DFT results

We ran PBE on a free-standing 2D crystal of ordered AlTe<sub>0.5</sub>Se<sub>0.5</sub> (remark: doubtful: it includes the strain energy of another functional's geometry) and found that its energy of formation is -0.53 eV/atom. We ran RPBE on Ca<sub>2</sub>PbTiO<sub>6</sub> in I4/m (remark: doubtful: it includes the strain energy of another functional's geometry) and found that its energy of formation is -2.14 eV/atom. We ran MACE-MPA-0 (machine-learned potential) on W<sub>6</sub>Re in C2/m and found that its energy of formation is 0.03 eV/atom. We ran PBE on HInO<sub>2</sub> in Pmn2<sub>1</sub> and found that its energy of formation is -1.39 eV/atom.